Calculated properties

With PBEsol, we obtain for Ti3Ir2CuGa2Al (Amm2) an incompressibility of 180 GPa. Calculations on AuAgCu2 (P4/mmm) with OFR2 yield a near-Fermi-level density of states (DOS, window half-width ≈ 0.2 eV) of 0.262 states/eV per atom and an average band velocity magnitude at EF of 8.847 10⁵ m/s.